Computed values

Compound	Case	Method	Remark	Result
α-cristobalite SiO₂(101) with 4.9 Q³ silanols/nm²	C atom (in C13H17HfO4; bonded to O and 3 C) of the adsorbed product of the step O-Hf(MeCp)2(OMe)* + O3 → O-Hf(MeCp)(OMe)(MeCpO3)* (earlier: Hf(MeCp)2Me(OMe) binds at O-H and loses Me as CH4), coverage 0.61 per nm²	r²SCAN+rVV10	the product may have lower forms	bond length C-O 1.47 Å; shortest bond length C-C 1.49 Å; longest bond length C-C 1.58 Å; height above the adsorbate-free surface's top heavy atom 2.3 Å
monoclinic HfO₂	Mg–C complex (Mg(Hf)–C(O)), charge -2, at a 3-fold site of O, C1 symmetry	DFT (r2SCAN)	-	bond length C-O (at the defect) 1.588 Å; net spin moment 0 μB
clean (110) surface of molybdenum	C atom (in C10H14CuO4; bonded to O and 2 C, and to 2 Mo of the surface) of the adsorbed product of the step Cu(acac)2 → Cu(acac)* + acac*, coverage 0.89 per nm²	r²SCAN+rVV10	the product may have lower forms	bond length C-O 1.45 Å; bond length C-C 1.52 Å; shortest bond length C-Mo (to the surface) 2.44 Å; longest bond length C-Mo (to the surface) 2.50 Å; height above the adsorbate-free surface's top heavy atom 2.0 Å